First-principles data

1. tetragonal AgMo₂SbO₈ (No. 82): r2SCAN meta-GGA electrons per atom (filled shells, Ag 4d) 9.9, band centre from the valence band top (filled shells, Ag 4d) -0.86 eV, electrons per atom (filled shells, Mo 4d) 3.4, band centre from the valence band top (filled shells, Mo 4d) -4.90 eV, electrons per atom (filled shells, Sb 5s) 1.8, band centre from the valence band top (filled shells, Sb 5s) -6.49 eV
2. monoclinic Li₃Mn₄O₈ (No. 12): HSE06 hybrid DFT calculated band gap 2.64 eV